thermal ALD of Ru on Ru(0001) from RuH2(PF3)4, then O2, doses: 10 Pa for 2 s then 100 Pa for 10 s, with 5 s purges
functional: a mean-field microkinetic model on rev-vdW-DF2 (worse than guessing on published processes)
remark: this model missed its lab check; unlimited, CVD-like growth from an endless supply of gas, with solid RuO2 favoured; not yet steady
net growth per cycle (GPC) of Ru at 200 °C: 0.47 atoms/nm²